Computed values

Within BEEF-vdW, K2 La1 O6 Ru1 (Fm-3m, no. 225) is found to have a heat of formation of -1.80 eV atom⁻¹.
Within DFT (PBEsol), Ir7 Ni2 Rh1 (P3m1, no. 156) is found to have a near-Fermi-level density of states (DOS, window half-width ≈ 0.2 eV) of 1.376 states/eV per atom.